With RPBE//rev-vdW-DF2, we obtain for the reaction HCHO* → HCO* + H* on Ru(0001) precovered with 1.3 hfac per nm² (1.59 nm² cell, hfac: hexafluoroacetylacetonate) (remark: the clean surface's cell may differ in width) an energy of the transition state less that on the clean surface, both relative to the gas of -0.01 eV.
With r2SCAN on HSE06 geometries, we obtain for the point defect Ag<sub>Ga</sub> in monoclinic Ga<sub>2</sub>O<sub>3</sub> (charge 0, spin 1, on the Ga site with 6 O at a mean 2.00 Å, about Cs symmetry, nucleus: O with 3 Ga at 1.86 to 2.05 Å and 1 Ag at 2.18 Å, 2.18 Å from the atom with the most spin, mean of 2 alike) (remark: in a test radical the isotropic part was over 25% off the all-electron value) an isotropic ¹⁷O hyperfine coupling a of -30.8 MHz and an axial ¹⁷O hyperfine coupling b (A∥ = a + 2b) of -13.4 MHz.